Computed values

Y2PdPb (space group P21/m) (in the unit cell of Y2PdGe) was studied in PBEsol, where its DOS near EF (about ±0.2 eV) equals 0.408 states/eV per atom. Within r2SCAN, Na2CN2 (space group C2/m) (-1% biaxial strain in the (001) plane) is found to have an average electron effective mass of 0.67 m_e. Within r2SCAN+D3(BJ)-ATM, Mg4S2I3Br (space group Cm) is found to have a softest optical mode frequency at q = 0 (negative if unstable) of 51.19 cm-1, an average electronic part of the relative permittivity of 4.161 and a directionally averaged long-wavelength refractive index of 2.040. Zr4CoPdP2 (space group Pm) was studied in TM, where its DOS near EF (about ±0.2 eV) equals 0.688 states/eV per atom. K3BiAs6Se12 (space group P-3) (+1% [1-100] uniaxial strain) was studied in PET-OMAD-S+D3(BJ) (machine-learned potential), where its strain-induced change in total energy equals 0.311 meV per atom and its uniaxial stress (+ tensile, − compressive) equals 0.421 GPa. Sr2Pb4O4BrCl3 (space group P1) was studied in rev-vdW-DF2, where its average electron effective mass equals 0.55 m_e. In5Ga2BN8 (space group P3m1) was studied in HSE06, where its calculated energy band gap equals 0.78 eV. Within PET-OMAD-S (machine-learned potential), NaBiTi2O6 (space group R3) (-1.2% biaxial strain parallel to (0001)) is found to have a mean atomic volume of 11.4 Å^3/atom. BaCdAsF (space group P4/nmm) was studied in HSE06, where its calculated energy band gap equals 1.69 eV. Within LDA, C4H5N3O2 (space group P1) (external pressure of 6 GPa) is found to have a calculated Eg (direct) of 1.885 eV. Rh5Co (space group P2/m) (parallel spin alignment) was studied in LDA, where its net magnetization equals 0.34 μ_B/atom. Within PET-OMat-S (machine-learned potential), Sn2MoS2Se4 (space group P3m1) (remark: doubtful: it includes the strain energy of another functional's geometry) is found to have an enthalpy of formation of -0.18 eV per atom. C12H14MnN4O14 (space group P-1) (external pressure of 1.5 GPa) was studied in r2SCAN+rVV10, where its net magnetization equals 0.11 μ_B/atom. Within PET-MAD-S 1.6 (machine-learned potential), Hg2Cd3SSe4 (space group R3m) is found to have an arithmetic mean of the Voigt and Reuss shear moduli of 14.61 GPa, an aggregate Young's modulus Y (VRH) of 39.85 GPa, a C11 of 73.30 GPa, a C12 of 39.33 GPa, a C13 of 33.77 GPa and a C33 of 78.55 GPa. Ti2Pt3Ni3 (space group Pmmm) was studied in PET-OMat-S (machine-learned potential), where its arithmetic mean of the Voigt and Reuss shear moduli equals 101.7 GPa, its aggregate Young's modulus Y (VRH) equals 262.8 GPa, its isotropic Poisson ratio (VRH) equals 0.292, its vL (polycrystal) equals 5.144 km s⁻¹, its transverse wave speed cT in a polycrystalline solid equals 2.786 km s⁻¹ and its Debye temperature from elastic wave velocities equals 388.0 K. SnSb3 (space group R-3m) was studied in r2SCAN, where its DOS near EF (about ±0.2 eV) equals 0.285 states/eV per atom.